DFT results

compound	space group	case	theory	remark	result
CoPd8	I4/mmm	-	EAM (force field)	-	V/N 14.4 A^3/atom
Sn6SiO8	I-4m2	Sc substituting for Sn, 1 in 12	DFT (PBEsol)	-	theoretical maximum bandgap in the neighbourhood of the Fermi energy 0.943 eV; theoretical energy of the lowest unoccupied state relative to the highest occupied state 0.000 eV
tetragonal V$_{8}$Ti$_{3}$ZrN$_{4}$	I4mm	-	DFT (r2SCAN)	-	density of electronic states g(E) within roughly 0.4 eV on either side of the Fermi level 0.784 states/eV per atom; formation energy referenced to the P4/nmm phases of TiV$_{2}$N and ZrV$_{2}$N 25.23 meV per atom
orthorhombic Cu$_{2}$SiS$_{3}$(010)	Fdd2	16.5 Å film	DFT (PBEsol)	-	ionisation energy 5.29 eV
GeSi5	P63mc	neutral Si vacancy (site 4 of 5), 48-atom cell	B3PW91	doubtful: the cell, or its vacuum, may be too small for this result	theoretical maximum bandgap in the neighbourhood of the Fermi energy 1.280 eV; theoretical energy of the lowest unoccupied state relative to the highest occupied state 1.280 eV
cubic CrInCs$_{2}$I$_{6}$	Fm$\bar{3}$m	-	hybrid DFT (HSE06)	not the ground state	largest atomic spin magnetic moment 3.356 μB
orthorhombic TiHfMgO$_{5}$	Cmc2$_{1}$	-	DFT (PBEsol)	-	harmonic mean of the directional hole effective masses 1.054 m_e; formation energy referenced to the Cmcm phases of MgTi$_{2}$O$_{5}$ and MgHf$_{2}$O$_{5}$ 11.31 meV per atom
ZrNbMn2	Fm-3m	(110) surface, 6.5 Å film	DFT (r2SCAN)	-	density of electronic states g(E) within roughly 0.2 eV on either side of the Fermi level 0.862 states/eV per atom; near-E$_{F}$ spin polarization -35.54 %; largest atomic spin magnetic moment 3.214 μB
trigonal AlInPd$_{4}$La$_{2}$	P$\bar{3}$m1	Cd-for-In substitution (CdIn), 1 in 4	AM05	doubtful: it includes the strain energy of another functional's geometry	substitution energy E$_{sub}$ 0.27 eV
TaMnFeSn	F-43m	(110) surface, 12.9 Å film	r2SCAN+rVV10	-	vacuum work function 4.62 eV
cubic In$_{4}$Au$_{3}$	I$\bar{4}$3d	-	rMS-RPBEl	doubtful	density of electronic states g(E) within roughly 0.4 eV on either side of the Fermi level 0.292 states/eV per atom
cubic EuB$_{6}$	Pm$\bar{3}$m	neutral Eu-site vacancy (VEu), 28-atom cell	WC	-	density of electronic states g(E) within roughly 0.4 eV on either side of the Fermi level 0.505 states/eV per atom; near-E$_{F}$ spin polarization 78.02 %; total magnetic moment per cell 20.33 μB; largest atomic spin magnetic moment 6.806 μB